DFT results

* MgO in Fm-3m, substitutional titanium on the magnesium site paired with substitutional scandium on the magnesium site, charge +1, spin 1, about C2v symmetry, nucleus: Ti with 6 O at 2.13 to 2.16 Å, part of the defect and with the most spin: DD-PBE0 on HSE06 geometries (remark: transition-metal guests' couplings missed their lab check; the orbital term is left out, and may be large) ⁴⁷Ti anisotropic hyperfine coupling b (A∥ = a + 2b) -5.95 MHz